Simulation summary

Task: estimate the r2SCAN result for tetragonal Ni₂CoF₆ [P4₂/mnm].
Answer: volume 11.2 Å³ per atom

Q: What does r2SCAN give for cubic BaOs₄As₁₂ [Im3̄]?
A: The net magnetization is 0.00 Bohr magnetons per atom.

Q: What does HSE06 give for tetragonal Hf₂ON₂ [I4̄2d]?
A: The calculated energy gap is 2.71 eV.

Q: What does PBE give for OsGaAl2 [P42/mnm]?
A: The volume is 18.1 Å³ per atom.